First-principles data

DFT (r2SCAN) gives orthorhombic NaMg<sub>2</sub>(SeO<sub>3</sub>)<sub>2</sub>(OH) (space group Pnma, no. 62) an average volume per atom of 12.7 Å^3/atom. DFT (r2SCAN) predicts that La4CoAu2 (space group C2/m) has an electric field gradient V<sub>zz</sub> at Co of 3.99 ×10²¹ V/m², a Co-site field-gradient asymmetry parameter of 0.94, an absolute value of the nuclear quadrupole coupling constant of cobalt of 40.5 MHz and a max. NQR freq. (Co) of 7.86 MHz. DFT (r2SCAN) gives SmP3O9 (space group C2221) a m*<sub>DOS</sub> (electrons) of 0.54 m_e, a conduction band effective density of states N<sub>c</sub> at 300 K of 1e+19 cm^-3, an energy separation to the next conduction band of 0.45 eV, an effective mass of holes of 3.4 m_e, a DOS effective mass m*<sub>DOS</sub> (holes) of 8.3 m_e and an effective density of states in the valence band at 300 K of 6e+20 cm^-3. DFT (r2SCAN) gives monoclinic K<sub>2</sub>Cu<sub>2</sub>ThS<sub>4</sub> (space group C2/m, no. 12) an occupied Th 5f band centre relative to the VBM of -2.09 eV, a per-atom electron population of the occupied S(3p) states of 4.9 and an occupied S 3p band centre relative to the VBM of -3.26 eV. r²SCAN+rVV10 gives RbHgSbSe3 (space group P21/c) a mean Rb Bader volume of 28.4 Å3, a mean Hg Bader volume of 25.1 Å3, a mean Sb Bader volume of 24.7 Å3 and a mean Se Bader volume of 35.6 Å3. DFT (r2SCAN) gives tetragonal Sr<sub>3</sub>Lu<sub>2</sub>O<sub>5</sub>Br<sub>2</sub> (space group I4/mmm, no. 139) a m*<sub>DOS</sub> (electrons) of 0.42 m_e, a conduction band effective density of states N<sub>c</sub> at 300 K of 6.8e+18 cm^-3, an energy separation to the next conduction band of 0.39 eV, an effective mass of holes of 1.7 m_e, a DOS effective mass m*<sub>DOS</sub> (holes) of 4.5 m_e and an effective density of states in the valence band at 300 K of 2.4e+20 cm^-3. DFT (r2SCAN) gives rhombohedral Sc<sub>4</sub>NiPd<sub>2</sub> (space group R-3m, no. 166) a reflectance at 450 nm of 35 %, a reflectance at 550 nm of 39 %, a reflectance at 633 nm of 51 % and a reflectance at 650 nm of 53 %. DFT (r2SCAN) predicts that Ca5Au2 (space group C2/c) has a reflectance at 450 nm of 66 %, a reflectance at 550 nm of 67 %, a reflectance at 633 nm of 65 % and a reflectance at 650 nm of 65 %. r²SCAN+rVV10 gives scheelite-type NH<sub>4</sub>ReO<sub>4</sub> (space group I4<sub>1</sub>/a, no. 88) a mean N Bader volume of 15.6 Å3, a mean H Bader volume of 2.5 Å3, a mean Re Bader volume of 11.0 Å3 and a mean O Bader volume of 17.5 Å3. DFT (r2SCAN) gives tetragonal MnAu<sub>8</sub> (space group I4/mmm, no. 139) an average partial charge on manganese by Bader partitioning of 1.12 e and an average partial charge on gold by Bader partitioning of -0.14 e. DFT (r2SCAN) predicts that tetragonal ScNi<sub>2</sub>Al<sub>2</sub> (space group P4/nmm, no. 129) has a per-atom electron population of the occupied Sc(3d) states of 1.8, a centre of gravity of the occupied Sc 3d states with respect to the Fermi energy of -2.01 eV, a per-atom electron population of the occupied Ni(3d) states of 8.9, a centre of gravity of the occupied Ni 3d states with respect to the Fermi energy of -2.18 eV, a per-atom electron population of the occupied Al(3p) states of 2.5 and a centre of gravity of the occupied Al 3p states with respect to the Fermi energy of -3.24 eV. DFT (r2SCAN) gives orthorhombic NaCa<sub>2</sub>RhO<sub>4</sub> (space group Cmmm, no. 65) a hull distance of 28 meV atom⁻¹, an E<sub>coh</sub> per atom of 5.01 eV per atom and a density ρ of 4.58 g/cm3. r²SCAN+U+rVV10 gives trigonal RbNaMnCl<sub>6</sub> (space group P312, no. 149) a per-atom electron population of the occupied Rb(4p) states of 6.0, an occupied Rb 4p band centre relative to the VBM of -8.51 eV, a per-atom electron population of the occupied Mn(3d) states of 5.0, an occupied Mn 3d band centre relative to the VBM of -3.74 eV, a per-atom electron population of the occupied Cl(3p) states of 5.5 and an occupied Cl 3p band centre relative to the VBM of -1.30 eV. DFT (r2SCAN) gives cubic SrY<sub>3</sub>Co (space group Pm-3m, no. 221) an average volume per atom of 31.8 Å^3/atom. DFT (r2SCAN) predicts that hexagonal Hf<sub>6</sub>GeBi<sub>2</sub> (space group P-62m, no. 189) (remark: metallic, and in good metals electrons carry most of the heat) has a bulk modulus divided by modulus of rigidity of 2.25, a longitudinal wave speed c<sub>L</sub> of 3.80 km s⁻¹, a transverse sound velocity of 2.01 km s⁻¹, an average speed of sound of 2.24 km s⁻¹, a Debye temp. of 239 K and a κ<sub>min</sub> of 0.56 W/mK. r²SCAN+U predicts that triclinic Nd<sub>2</sub>Cu(SO<sub>4</sub>)<sub>2</sub>(TeO<sub>3</sub>)<sub>2</sub> (space group P-1, no. 2) has a per-atom electron population of the occupied Nd(5d) states of 1.1, an occupied Nd 5d band centre relative to the VBM of -3.45 eV, a per-atom electron population of the occupied Cu(3d) states of 9.2, an occupied Cu 3d band centre relative to the VBM of -2.89 eV, a per-atom electron population of the occupied Te(5s) states of 1.4 and an occupied Te 5s band centre relative to the VBM of -7.85 eV.